First-principles data

We ran r²SCAN+rVV10 on an α-In2Se3-type monolayer of Al2Se3 at the transition state of uniform reversal with its dipole opposite to the polar form's (the polar form is taken with its fourfold metal below and sixfold above, in an applied vertical field D/ε0, positive upward, atoms held fixed) (remark: not checked against measurements) and found that its energy relative to its polar form at -2 V/nm is 171.36 meV per 5-atom cell, its energy relative to its polar form at -1 V/nm is 158.09 meV per 5-atom cell, its energy relative to its polar form at -0.4 V/nm is 150.18 meV per 5-atom cell, its energy relative to its polar form at 0 V/nm is 144.93 meV per 5-atom cell, its energy relative to its polar form at 0.4 V/nm is 139.70 meV per 5-atom cell and its energy relative to its polar form at 1 V/nm is 131.88 meV per 5-atom cell.